Simulation summary

With r²SCAN, we obtain for LuV2Al20 (space group Fd-3m) a shear modulus of elasticity of 64.8 GPa, a Young's modulus of 160 GPa, a Poisson's coefficient ν of 0.24, a theoretical density of 3.66 g cm⁻³, a bulk modulus of 102 GPa and a universal anisotropy index A^U of 0.05.

With r²SCAN, we obtain for TaPt9Cu2 intermetallic (space group P4/mmm, no. 123) an orbital-resolved DOS at E_F for Ta 5d (eV⁻¹ per Ta atom) of 0.77, an orbital-resolved DOS at E_F for Pt 5d (eV⁻¹ per Pt atom) of 0.99 and an orbital-resolved DOS at E_F for Cu 3d (eV⁻¹ per Cu atom) of 0.52.